- Mn$_2$Bi intermetallic (No. 129): SevenNet-l3i5 (machine-learned potential) (remark: not the ground state) stiffness matrix element C44 33.18 GPa, Poisson's ratio (Hill) 0.128, v$_L$ (polycrystal) 3.015 km/s, S-wave velocity of the polycrystalline material 1.969 km/s, θ$_D$^el 241.8 K
- Hg$_4$SeSPo$_2$ (No. 82): DFT (PBEsol) stiffness matrix element C44 18.11 GPa, Poisson's ratio (Hill) 0.379, v$_L$ (polycrystal) 2.650 km/s, S-wave velocity of the polycrystalline material 1.171 km/s, θ$_D$^el 124.0 K
- La$_2$Ag$_2$SiZn (No. 156): PET-OMat-S (machine-learned potential) stiffness matrix element C44 14.78 GPa, Poisson's ratio (Hill) 0.362
- HfZrMn$_4$ intermetallic (No. 216): DFT (PBEsol) stiffness matrix element C44 55.27 GPa, highest spin magnetic moment among all atomic sites 0.776 Bohr magnetons, Poisson's ratio (Hill) 0.376, v$_L$ (polycrystal) 5.332 km/s, S-wave velocity of the polycrystalline material 2.377 km/s, θ$_D$^el 333.6 K
- Sc$_2$SeTe (No. 160): PET-OMat-S (machine-learned potential) stiffness matrix element C44 46.67 GPa, Poisson's ratio (Hill) 0.270, v$_L$ (polycrystal) 4.717 km/s, S-wave velocity of the polycrystalline material 2.648 km/s, θ$_D$^el 306.9 K
- Sr3Sc2O6 (I4/mmm): PET-MAD-S 1.6+D3(BJ) (machine-learned potential) stiffness matrix element C44 52.19 GPa, Poisson's ratio (Hill) 0.284, v$_L$ (polycrystal) 6.361 km/s, S-wave velocity of the polycrystalline material 3.496 km/s, θ$_D$^el 471.9 K
- LiSrSb (P4/nmm): PET-MAD-S 1.6 (machine-learned potential) stiffness matrix element C44 33.76 GPa, Poisson's ratio (Hill) 0.191, v$_L$ (polycrystal) 4.087 km/s, S-wave velocity of the polycrystalline material 2.527 km/s, θ$_D$^el 274.1 K
- Ca2Rh3Co (R-3m): PET-OMat-S (machine-learned potential) stiffness matrix element C44 32.51 GPa, Poisson's ratio (Hill) 0.318, v$_L$ (polycrystal) 4.819 km/s, S-wave velocity of the polycrystalline material 2.488 km/s, θ$_D$^el 320.1 K
- LiAuTe (P63mc): PET-MAD-S 1.6 (machine-learned potential) stiffness matrix element C44 7.31 GPa, Poisson's ratio (Hill) 0.395, v$_L$ (polycrystal) 2.878 km/s, S-wave velocity of the polycrystalline material 1.198 km/s, θ$_D$^el 143.6 K
- Ca3BAsO3 (P63/mmc): PET-OMAD-S+D3(BJ) (machine-learned potential) stiffness matrix element C44 38.97 GPa, Poisson's ratio (Hill) 0.211, v$_L$ (polycrystal) 6.440 km/s, S-wave velocity of the polycrystalline material 3.899 km/s, θ$_D$^el 509.9 K
- MgCd4Te5 (I-4m2): PET-OMAD-S (machine-learned potential) stiffness matrix element C44 17.54 GPa, Poisson's ratio (Hill) 0.356, v$_L$ (polycrystal) 3.214 km/s, S-wave velocity of the polycrystalline material 1.521 km/s, θ$_D$^el 157.1 K
- RhCu4Al5 (P4/m): PET-OMAD-S (machine-learned potential) (remark: doubtful: it relaxed to a cell whose proportions differ from the given one's by over 8%) stiffness matrix element C44 77.85 GPa, Poisson's ratio (Hill) 0.362, v$_L$ (polycrystal) 5.409 km/s, S-wave velocity of the polycrystalline material 2.518 km/s, θ$_D$^el 359.4 K
- Sc$_3$TiAu$_4$ intermetallic (No. 123): MACE-MPA-0 (machine-learned potential) stiffness matrix element C44 49.89 GPa, Poisson's ratio (Hill) 0.329, v$_L$ (polycrystal) 3.637 km/s, S-wave velocity of the polycrystalline material 1.835 km/s, θ$_D$^el 228.9 K
- MgZn$_2$SSe$_2$ (No. 119): PET-OMAD-S (machine-learned potential) stiffness matrix element C44 27.46 GPa, Poisson's ratio (Hill) 0.334, v$_L$ (polycrystal) 4.588 km/s, S-wave velocity of the polycrystalline material 2.293 km/s, θ$_D$^el 271.6 K
- NaBiSeTe (No. 160): PET-MAD-S 1.6+D3(BJ) (machine-learned potential) stiffness matrix element C44 21.93 GPa, Poisson's ratio (Hill) 0.249, v$_L$ (polycrystal) 3.142 km/s, S-wave velocity of the polycrystalline material 1.816 km/s, θ$_D$^el 194.9 K
- K3InCl6 (R-3): Hartree-Fock stiffness matrix element C44 6.71 GPa, Poisson's ratio (Hill) 0.295, v$_L$ (polycrystal) 3.312 km/s, S-wave velocity of the polycrystalline material 1.787 km/s, θ$_D$^el 183.1 K
- Rb$_2$Au$_6$SiGe (No. 160): PET-OMat-S (machine-learned potential) stiffness matrix element C44 5.44 GPa, maximum zone-centre phonon frequency ω$_{max}$ of the modelled cell 298.4 cm^-1, energy relative to the composition-weighted average of RbAu$_3$Si and RbAu$_3$Ge in their R3m forms -1.681 meV atom⁻¹, Poisson's ratio (Hill) 0.402, v$_L$ (polycrystal) 2.687 km/s, S-wave velocity of the polycrystalline material 1.090 km/s
- cesium rubidium lithium selenide (CsRbLi$_2$Se$_2$) (No. 99): SevenNet-l3i5 (machine-learned potential) stiffness matrix element C44 10.79 GPa, Poisson's ratio (Hill) 0.241, v$_L$ (polycrystal) 3.024 km/s, S-wave velocity of the polycrystalline material 1.766 km/s, θ$_D$^el 190.7 K
- CdIn$_2$GeSb$_4$ (No. 121): DFT (PBEsol) stiffness matrix element C44 26.95 GPa, maximum zone-centre phonon frequency ω$_{max}$ of the modelled cell 208.8 cm^-1, Poisson's ratio (Hill) 0.302, v$_L$ (polycrystal) 3.553 km/s, S-wave velocity of the polycrystalline material 1.893 km/s, θ$_D$^el 196.7 K
- Ag2MgI4 (P-42m): PET-MAD-S 1.6 (machine-learned potential) stiffness matrix element C44 9.43 GPa, Poisson's ratio (Hill) 0.341, v$_L$ (polycrystal) 2.174 km/s, S-wave velocity of the polycrystalline material 1.067 km/s, θ$_D$^el 106.3 K
- Os$_4$Si$_3$Ge (No. 146): PET-OMAD-S (machine-learned potential) stiffness matrix element C44 55.92 GPa, Poisson's ratio (Hill) 0.358, v$_L$ (polycrystal) 4.401 km/s, S-wave velocity of the polycrystalline material 2.070 km/s, θ$_D$^el 290.2 K
- ScZrRu2 (Fm-3m): r2SCAN meta-GGA stiffness matrix element C44 65.26 GPa, Poisson's ratio (Hill) 0.299, v$_L$ (polycrystal) 5.862 km/s, S-wave velocity of the polycrystalline material 3.142 km/s, θ$_D$^el 407.9 K
- In2PSb (I-42d): PET-MAD-S 1.6 (machine-learned potential) stiffness matrix element C44 33.59 GPa, Poisson's ratio (Hill) 0.299, empirical-model Hv 3.708 GPa, v$_L$ (polycrystal) 4.017 km/s, S-wave velocity of the polycrystalline material 2.151 km/s, θ$_D$^el 230.4 K
- V$_2$IrCu intermetallic (No. 123): MACE-MPA-0 (machine-learned potential) stiffness matrix element C44 114.3 GPa, Poisson's ratio (Hill) 0.317, v$_L$ (polycrystal) 5.062 km/s, S-wave velocity of the polycrystalline material 2.618 km/s, θ$_D$^el 366.8 K